Li2TaSbN4 (C2/m) by MACE-MPA-0 (machine-learned potential) -> lowest optical phonon at the zone centre (negative if imaginary) -116.5 cm⁻¹
TiZr2HfSi4 (Pmm2) by MACE-MPA-0 (machine-learned potential) -> lowest optical phonon at the zone centre (negative if imaginary) 52.48 cm⁻¹
hexagonal AlBC₂Na₂ (#187), at a pressure of 6 GPa by PET-MAD-S 1.6 (machine-learned potential) -> lowest optical phonon at the zone centre (negative if imaginary) 125.6 cm⁻¹
monoclinic AlGaIn₂Sb₄ (#6) by PET-OMat-S (machine-learned potential) -> lowest optical phonon at the zone centre (negative if imaginary) 32.93 cm⁻¹
pyrite FeS₂ (#205) by MACE-MPA-0 (machine-learned potential) -> lowest optical phonon at the zone centre (negative if imaginary) 188.8 cm⁻¹
tetragonal CuO₂Sn (#99) by vdW-DF-cx (remark: doubtful: it relaxed to a cell whose proportions differ from the given one's by over 8%) -> lowest optical phonon at the zone centre (negative if imaginary) 149.6 cm⁻¹
trigonal ordered In₀.₅Sc₀.₅N (#156) by PBEsol -> lowest optical phonon at the zone centre (negative if imaginary) 121.5 cm⁻¹, mean electronic relative permittivity 6.944
monoclinic CaCl₄Mg (#12), -1% uniaxial deformation along [010] by PET-OMAD-S+D3(BJ) (machine-learned potential) -> lowest optical phonon at the zone centre (negative if imaginary) 75.05 cm⁻¹